Simulation summary

AM05 predicts that MgHgCd2Te4 (Cm, No. 8) has an E_form of -0.45 eV atom⁻¹.

PET-MAD-S 1.6 (machine-learned potential) gives Au2ZnGeTe2Se2 (P1) an E_form of -0.22 eV atom⁻¹.

r2SCAN+SOC predicts that Hf4InSnN2 (P-6m2, No. 187) has an E_form of -1.11 eV atom⁻¹.

PET-OMat-S (machine-learned potential) predicts that AuAgIn (P4/nmm, No. 129) has an E_form of -0.11 eV atom⁻¹.

HSE06+D3(BJ) gives ZrP2O6F2 (P-3m1, No. 164) an E_form of -2.88 eV atom⁻¹.

r2SCAN predicts that Hg3NBr3 (Pm) has an E_form of -0.14 eV atom⁻¹.

rev-vdW-DF2 predicts that ordered Ga0.25Al0.75As (P3m1, No. 156) has an E_form of -0.44 eV atom⁻¹.

SevenNet-0 (machine-learned potential) gives Sr2AgCuAs2 (P-6m2, No. 187) an E_form of -0.78 eV atom⁻¹.

PBEsol gives Cd2HgZn3Te6 (P3m1, No. 156) an E_form of -0.33 eV atom⁻¹.

RPA@r2SCAN gives LiAgCl2 (P-4m2) (remark: doubtful: it includes the strain energy of another functional's geometry) an E_form of -1.31 eV atom⁻¹.

r2SCAN+rVV10 predicts that YZrSn (P4/nmm, No. 129) (remark: doubtful: it includes the strain energy of another functional's geometry) has an E_form of -0.73 eV atom⁻¹.

PBEsol gives Ca2NiPdIn4 (Amm2) an E_form of -0.53 eV atom⁻¹.